First-principles data

Compound & Space group & Case & Theory & Remark & Defect formation enthalpy ΔH$_{f}$ [eV] \\
\hline
YSc7 & Fm-3m & neutral Sc vacancy (next to 10 Sc and 2 Y), 32-atom cell, Y-rich & MACE-MPA-0 (machine-learned potential) & - & 1.72 \\
ordered Sn$_{0.8}$Ge$_{0.2}$Te & No. 12 & neutral Sn-on-Te antisite (Sn$_\text{Te}$) (site 3 of 3), 30-atom cell, chemical potentials of the pure elements & SevenNet-l3i5 (machine-learned potential) & - & 0.80 \\
CdTe$_{3}$Zn$_{2}$ & No. 36 & neutral Zn-site vacancy (V$_\text{Zn}$), 36-atom cell, chemical potentials of the pure elements & DFT-HSE06 & doubtful: it includes the strain energy of another functional's geometry & 3.31 \\
BaP$_{2}$Rh$_{2}$ & No. 139 & neutral Ba-site vacancy (V$_\text{Ba}$), 25-atom cell, chemical potentials of the pure elements & optB86b-vdW & doubtful: it includes the strain energy of another functional's geometry & 2.77 \\
HfSc$_{2}$Zn$_{6}$ & No. 191 & neutral Zn-site vacancy (V$_\text{Zn}$), 27-atom cell, chemical potentials of the pure elements & DFT-PBEsol & - & 1.99 \\
MnNi$_{5}$P & No. 123 & neutral Ni-on-P antisite (Ni$_\text{P}$), 28-atom cell, chemical potentials of the pure elements & DFT-HSE06 & doubtful: it includes the strain energy of another functional's geometry & 3.56 \\
CdS$_{6}$Te$_{2}$Zn$_{7}$ & No. 156 & neutral S-site vacancy (V$_\text{S}$) (site 3 of 6), 48-atom cell, chemical potentials of the pure elements & DFT-PBEsol & - & 3.59 \\
silver tetrachloroaurate & - & neutral Cl-site vacancy (V$_\text{Cl}$) (1-fold site) in a sheet, 36-atom cell, chemical potentials of the pure elements & DFT-PBEsol & doubtful: a label or description may not fit the structure that was computed & 1.57 \\